Calculated properties

Crystal; Symmetry; System; Theory; Remark; Result
C4H4Cl2; P-1; P = 3 GPa; PET-OMAD-S+D3(BJ) (machine-learned potential); -; atomic volume 10 Å3/atom
CoMgO2; Pmmm; -; r2SCAN; -; maximum local spin moment 2.532 μB
Sn2InAu8; C2/m; -0.75% (001) biaxial strain; LDA; -; calculated VBM–CBM gap 0.0 eV
ReWZr2S8; Pmm2; shear strain of +1.5% between the [100] and [001] directions; HSE06; -; calculated VBM–CBM gap 0.0 eV
Tl2SrBaI6; R3; uniaxial strain ε = +3% along [0001]; PBEsol; -; atomic volume 48 Å3/atom
Cu2YO4; I41/a; -1.5% (001) biaxial strain; vdW-DF2; -; "average DOS within approximately ±0.4 eV of the Fermi level 0.377 states/eV per atom; spin polarization near the Fermi level 28.87 %; maximum local spin moment 0.247 μB"
W5Se6Te4; P-3m1; on the lattice of Pt5Se6Te4; r2SCAN; -; average DOS within approximately ±0.4 eV of the Fermi level 0.880 states/eV per atom
ordered Mg0.75Cd0.25O; Cmmm; -; N12-SX; doubtful; directionally averaged hole effective mass (harmonic mean) 0.987 mₑ